Computed values

PBE0-D3(BJ) on r2SCAN+rVV10 geometries run on amorphous SiO2 (low density), one NH3 molecule, at the bottleneck of one simulation cell, within a ring of 9 Si and 9 O, centered 2.26 Å from the nearest atom of the unperturbed glass, shortest contact H···O 2.16 Å (remark: not checked against measurements; the glass is a bond-switching model; a lower path may be missing) finished: permeation activation energy E_P (maximum along the most favorable pathway through the glass, measured from the free gas) = 0.25 eV, diffusion activation energy E_D (maximum along the most favourable pathway through the glass, measured from the most stable site) = 1.00 eV